Formula	Case	Method	Result
grain-boundary Mn in fcc Cu (Σ19 symmetric tilt, (331) plane, [1$\bar{1}$0] axis)	most energetically favourable site, 1 impurity atom per 1.11 nm²	r2SCAN	shortest Mn-Cu distance from the solute 2.56 Å; Bader partial charge of the Mn impurity atom 0.73 e; m$_{Hirshfeld}$ of the Mn solute 3.98 Bohr magnetons; Mn solute Voronoi volume 12.6 Å^3
Mn occupying Cu sites at the (211) twin boundary of θ-CuAl$_2$	most energetically favourable site, 1 impurity atom per 0.74 nm²	r2SCAN	shortest Mn-Cu distance from the solute 2.40 Å; shortest Mn-Al distance from the solute 2.47 Å; m$_{Hirshfeld}$ of the Mn solute 2.74 Bohr magnetons; Mn solute Voronoi volume 12.9 Å^3